DFT results

| Crystal | Space group | System | Method | Result | measured |
|---|---|---|---|---|---|
| HfTaN<sub>2</sub> | P6<sub>3</sub>/mmc, No. 194 | - | DFT-r2SCAN | magnetization M 0.00 μB/atom | - |
| VFe<sub>3</sub>Co<sub>4</sub> | Im-3m, No. 229 | - | DFT-r2SCAN | B<sub>0</sub> 198 GPa | - |
| monoclinic InPSe2S2 | C2 | - | HSE06+D3 | volume 24.8 Å3/atom | - |
| Ca<sub>2</sub>As<sub>2</sub>O<sub>7</sub> (dicalcium diarsenate) | Pnma, No. 62 | - | DFT-r2SCAN | B<sub>0</sub> 66 GPa | - |
| NaBa4Lu3H6O6 | Cmmm | - | DFT-r2SCAN | volume 15.9 Å3/atom | - |
| RbBaSbO<sub>4</sub> | Pnma, No. 62 | - | DFT-HSE06 | calculated minimum direct energy gap 4.55 eV; calculated E<sub>g</sub> (with SOC) 4.55 eV | - |
| LiY<sub>5</sub>Al<sub>3</sub> | P6<sub>3</sub>/mcm, No. 193 | - | DFT-r2SCAN | mass per unit volume 3.81 g/cm³; decomposition energy ΔE<sub>d</sub> (compound minus competing phases) 34 meV/atom; cohesive energy 3.98 eV atom⁻¹; electronic DOS g(E<sub>F</sub>) 0.69 per eV per atom | - |
| BaPtSi | P2<sub>1</sub>3, No. 198 | (201) slab | DFT-PBEsol | surface formation energy 1.05 J/m2 | - |
| Cs2(SH)(SeH) | P4/m | - | r2SCAN+rVV10 | energy gain upon hole self-trapping 0.53 eV; single-particle level of the hole polaron measured from the VBM 1.91 eV | - |
| KNa<sub>2</sub>As | Pmmn, No. 59 | - | the study of doping limits (r2SCAN, against HSE06's band edges) | p-type doping limit above the VBM -0.21 eV; upper limit of the Fermi level under n-type doping, measured down from the CBM -0.81 eV | - |
| Li<sub>2</sub>HfO<sub>3</sub> (lithium metahafnate) | C2/c, No. 15 | (131) slab | DFT-r2SCAN | surface formation energy 1.05 J/m2 | - |
| Bi<sub>2</sub>ZnSnO<sub>8</sub> | C2/c, No. 15 | - | DFT-r2SCAN | volume 12.4 Å3/atom | - |
| Pt<sub>2</sub>InSb | P-6m2, No. 187 | - | DFT-r2SCAN | B<sub>0</sub> 141 GPa | - |
| LaSCl (lanthanum sulfochloride) | R-3m, No. 166 | - | r2SCAN+rVV10 | mass per unit volume 3.98 g/cm³; decomposition energy ΔE<sub>d</sub> (compound minus competing phases) 92 meV/atom; cohesive energy 5.47 eV atom⁻¹ | LaSCl (orthorhombic, α-CeSI type, Pbca): density = 4.16 g/cm³ (X-ray density, X-ray powder diffraction) |
| Cu<sub>3</sub>Ga<sub>4</sub>Se<sub>8</sub> | I-4m2, No. 119 | - | r2SCAN+rVV10 | volume 22.1 Å3/atom | - |
| ordered Cs<sub>0.5</sub>K<sub>0.5</sub>Ca<sub>3</sub>GeAs | P2/m, No. 10 | - | DFT-r2SCAN | area fraction of the dominant facet family in the Wulff shape 79 %; equilibrium morphology flatness 7.35; elongation of the equilibrium morphology 1; energy of formation for a particle 5 nanometres in size -0.779 eV atom⁻¹ | - |